Computed values

Task: estimate the optB88-vdW result for Re substituting for Ta in TaMoN (P4/nmm) (1 in 8).
Answer: DOS within ~0.4 eV of E_F 0.340 states/eV per atom

Task: estimate the r²SCAN+D3(BJ)-ATM result for Zn3Se2Te (I-4m2, #119).
Answer: calculated largest gap near E_F 1.613 eV and calculated electronic gap between occupied and empty levels 1.613 eV

Task: estimate the HSE06 result for a (001)-cut slab of Cr2ZrS4 (about 11 Å thick (on the ordered crystal's own axes), with Se for the outermost S).
Answer: DOS within ~0.2 eV of E_F 0.245 states/eV per atom, near-E_F spin polarization 42.32 % and highest spin moment of any atom 2.987 μB

Q: What does HSE06 give for Ag substituting for Cu in MgCu2GeTe4 (I-42m) (1 in 10) (remark: doubtful: it includes the strain energy of another functional's geometry)?
A: The substitution energy E_sub is 0.19 eV.

Task: estimate the LDA result for a neutral As self-interstitial in Ga8AsSb7 (Amm2, #38) (32-atom cell) (remark: doubtful).
Answer: cell spin magnetic moment 0.331 μB and highest spin moment of any atom 0.084 μB

Q: What does MACE-MPA-0+D3(BJ) (machine-learned potential) give for a neutral O interstitial defect in InGa3Al3Sb7 (P1, #1) (28-atom cell, from the pure elements)?
A: The formation energy E_f is -2.12 eV.

Task: estimate the r²SCAN+rVV10+SOC result for the (110) facet of Ru2PtCuAl2 (P4/mmm, #123) (4.3 Å film) (remark: doubtful: it includes the strain energy of another functional's geometry).
Answer: surface energy γ 2.19 J m-2

Task: estimate the HSE06 result for Li2MgRuO4 (P2/m, #10) (remark: doubtful).
Answer: calculated largest gap near E_F 1.928 eV

Task: estimate the PBEsol result for a Cd-on-In substitution in wurtzite indium antimonide (P6_3mc, #186) (4.17% Cd).
Answer: calculated electronic gap between occupied and empty levels 0.000 eV

Q: What does r²SCAN+SOC give for the (110) facet of SrPbSe2 (P4/mmm, #123) (12.3 Å film)?
A: The electron affinity χ is 3.41 eV.

Task: estimate the r2SCAN result for IrIn2 (Fm-3m, #225).
Answer: DOS within ~0.4 eV of E_F 0.460 states/eV per atom, polycrystalline shear modulus in the Voigt-Reuss-Hill approximation 35.99 GPa, polycrystalline Young's modulus (Hill) 98.13 GPa, C11 166.1 GPa, C12 96.52 GPa and C44 36.82 GPa

Task: estimate the r2SCAN result for Ti3VMoC5 (Cm).
Answer: DOS within ~0.4 eV of E_F 0.344 states/eV per atom, polycrystalline shear modulus in the Voigt-Reuss-Hill approximation 214.1 GPa, polycrystalline Young's modulus (Hill) 516.7 GPa, mixing enthalpy with respect to C2/m Ti3V2C5 and C2/m Ti3Mo2C5 -2.862 meV atom⁻¹, Poisson's ratio (Voigt–Reuss–Hill average) 0.207 and longitudinal wave velocity of the polycrystalline aggregate 9.912 km s⁻¹

Task: estimate the LDA result for a neutral Ge interstitial in Ge6Si5C3 (Cm) (28-atom cell).
Answer: DOS within ~0.4 eV of E_F 0.131 states/eV per atom

Task: estimate the rev-vdW-DF2 result for the (100) facet of YAg8 (I4/mmm, #139) (8.8 Å film) (remark: doubtful).
Answer: DOS within ~0.2 eV of E_F 0.517 states/eV per atom

Task: estimate the SevenNet-l3i5 (machine-learned potential) result for CaAgF4 (I4/mcm, #140).
Answer: heat of formation -2.58 eV/atom

Q: What does DD-r²SCANH give for a neutral Sn self-interstitial in zinc metastannate (R32, #155) (40-atom cell) (remark: doubtful)?
A: The calculated largest gap near E_F is 2.215 eV.
Experimentally, ZnSnO3 (phase not stated) has a band gap of 3.5 eV (1e+20 carriers per cm³).

Q: What does r²SCAN+D3(BJ)-ATM+SOC give for an Au-on-W substitution in orthorhombic tungsten diphosphide (12.5% Au) (remark: doubtful: the average over energy may be far from the value at the Fermi level itself, and can even change the other way)?
A: The DOS within ~0.4 eV of E_F is 0.250 states/eV per atom.

Q: What does GAM give for Mn2Cr3GaS8 (R-3m, #166)?
A: The highest spin moment of any atom is 4.340 μB.

Q: What does LDA give for Au4Ag2Li2Cd (C2/m)?
A: The DOS within ~0.4 eV of E_F is 0.266 states/eV per atom.

Q: What does HSE06 give for HfTiZr6Pd4 (I4mm, #107)?
A: The heat of formation is -0.54 eV/atom.

Task: estimate the vdW-DF2 result for a Tl-on-Ga substitution (4-fold site) in Sr2Rh4ZnGa3 (C222, #21) (1 in 9) (remark: doubtful: it includes the strain energy of another functional's geometry).
Answer: substitution energy E_sub 1.34 eV

Q: What does r2SCAN give for Ca2ZnO3 (Immm, #71)?
A: The heat of formation is -2.60 eV/atom.

Task: estimate the r²SCAN+D4 result for B5N4P (I-4, #82).
Answer: calculated band-gap energy 3.52 eV

Task: estimate the rVV10 result for a free-standing 2D crystal of HfZrV2S8 (C2/m, #12) (1 layer).
Answer: DOS within ~0.2 eV of E_F 0.505 states/eV per atom, near-E_F spin polarization 95.48 % and highest spin moment of any atom 1.033 μB